Simulation summary

## the reaction Al(acac)(CH3)* → Al(acac)* + CH3* on Al/Sc-terminated Al3Sc(111), acac: acetylacetonate
harmonic transition-state theory on r²SCAN+rVV10//rev-vdW-DF2 results
remark: the same calculation in rev-vdW-DF2 missed its lab check on barriers
log₁₀ of the forward rate constant kf (s⁻¹) at 200 °C: 1.5
log₁₀ of the forward rate constant kf (s⁻¹) at 300 °C: 3.6
log₁₀ of the forward rate constant kf (s⁻¹) at 400 °C: 5.1
log10 of the reverse rate constant in s⁻¹ at 300 °C, per site at unit coverages: 7.3

## (Er, F) co-doped rutile TiO2 with 1 Er replacing Ti and 1 F replacing O in 8 formula units, most stable configuration found, cell and ions fully relaxed, Cm symmetry, ideal rutile axes (a ≤ b)
LDA results
remark: not checked against measurements
a-axis length: 4.624 Å
b: 4.624 Å
c-axis length: 2.990 Å
V_cell/Z: 31.95 Å3
largest deviation of α, β or γ from 90°: 2.1 °

## perovskite-type CaTiO3 in which gallium replaces 1 of the titanium atoms and fluorine replaces 1 of the oxygen atoms in 8 formula units, zero-stress geometry in P1, lowest-energy atomic arrangement found, axes chosen so that apc ≤ bpc ≤ cpc
PBEsol results
remark: not checked against measurements; functionals disagree on how polar it is; the cell is polar, so this may be a frozen ferroelectric's response; includes local shifts around the defects
polarization estimated from nominal ionic charges: 8.0 μC cm⁻²

## bare TiN(100), ordered monolayer of the phosphonic acid C10H6F17O3P (R-PO(OH)2 → RPO3H* + ½ H2, R = 1H,1H,2H,2H-perfluorodecyl), 2.8 molecules per nm², 1 per cell
BEEF-vdW on rev-vdW-DF2 geometries results
remark: not checked against measurements
average reaction energy per adsorbate (uncoated surface and gas as reference, negative = favourable): -3.40 eV
bare-substrate work function: 3.15 eV

## N(CH3)3 transfer from adsorbed AlH3(N(CH3)3) to the W(110) surface (leaving adsorbed AlH3)
r²SCAN+rVV10//rev-vdW-DF2 results
remark: this method puts whole depositions too far uphill
ΔE of reaction with adsorbates at infinite separation: 0.62 eV

## gas-phase reaction SnHMe3 → SnMe3 + H
CCSD(T)//PBE0-D3(BJ) results
BDE_298: 323.1 kJ mol⁻¹

## substitutional Sn on the Ni site at the Σ5(310)[001] symmetric tilt grain boundary of CsCl-type NiAl, number of solute atoms per unit GB area = 1.29 nm⁻²
r2SCAN results
remark: not checked against measurements
segregation energy at the most favorable site relative to the corresponding bulk NiAl site, negative if segregating: -1.82 eV

## H-terminated Si(001)-(2×1), reaction H* + H* → H2(g) (recombinative desorption) with one atom from each of two neighbouring top atoms that aren't dimerised (SiH-H and SiH-H), 2.36 nm² surface cell
rev-vdW-DF2//r²SCAN+rVV10 results
remark: not checked against measurements
overall reaction energy, products separated: 0.16 eV
reaction energy to the adsorbed products, before desorption: 0.12 eV
product desorption energy: 0.04 eV

## CH2C(C)C(CH2)CH2* + O* → CH2C(C)C(CH)CH2* + OH* step on the (10-15) surface of Ru
r²SCAN+rVV10//rev-vdW-DF2 results
remark: not checked against measurements
ΔE of reaction with adsorbates at infinite separation: 0.17 eV

## oxygen-vacancy–hydrogen complex near the interface of an amorphous Al2O3 film on amorphous InGaZnO4, d_int = 1.5 Å (in a-InGaZnO4, from interface #1)
HISS results
remark: one site in one model; shallow levels aren't counted; the passivant doesn't stay bonded at the defect; a nearby site is lower; a lower state of another sort isn't counted
stable charge state at the VBM of amorphous InGaZnO4: 3 e
most stable charge state when EF lies at the CBM of a-InGaZnO4: 1 e

## wurtzite ZnO with 16.7% Be on the cation sublattice, σ = 0, single SQS configuration, Zn40Be8O48
PBEsol results
remark: the same calculation in r2SCAN+rVV10 missed its lab check
ε∞ perpendicular to c: 4.53
ε∞,∥: 4.63

## gas-phase ion-pair formation e⁻ + TaF5(NCMe) → TaF4(NCMe)⁺ + F⁻ + e⁻, NCMe: acetonitrile
ωB97M-V//ωB97X-D3(BJ) results
remark: not checked against measurements
thermodynamic threshold (T = 0 K): 8.95 eV